YSc₂GaN₄ [Pm, no. 6] was studied in LDA, where its harmonic mean of the directional hole effective masses equals 0.577 m_e.

Within r²SCAN, lead dioxide [C2/m, no. 12] is found to have an E_form of -0.92 eV atom⁻¹. When PbO2 (tetragonal, P42/mnm) is measured, the formation enthalpy is -277.4 kJ/mol (298 K).

BaMo2O4 [Cmcm] was studied in GGA-PBEsol, where its calculated band-gap energy equals 0.00 eV.

ordered BaAs₀.₂₅P₂.₇₅ [P1, no. 1] was studied in r²SCAN+D4+SOC, where its E_form equals -0.82 eV atom⁻¹.

rutile SnO2 [P42/mnm] (-2.4% biaxial strain in the (100) plane) was studied in r²SCAN+SOC, where its strain-induced change in total energy equals 12.62 meV atom⁻¹ and its half-trace of the in-plane stress tensor (compression negative) equals -6.958 GPa.

Within vdW-DF3-opt2, Ag₃CuIn₂ [Pm, no. 6] (remark: doubtful) is found to have an electronic DOS in a window of about ±0.4 eV centered on the Fermi energy of 0.261 states/eV per atom.

Within MGGAC, Sc₂AlN₃ [Pmmm, no. 47] is found to have an electron effective mass of 0.30 m_e.

Within GGA-PBEsol, Zn4SSe2Te [R3m] is found to have a stiffness matrix element C13 of 36.96 GPa, a stiffness matrix element C33 of 116.6 GPa, a stiffness matrix element C44 of 24.23 GPa, a ν_VRH of 0.303, a polycrystalline P-wave velocity of 4.367 km/s and a polycrystalline shear wave velocity of 2.321 km/s.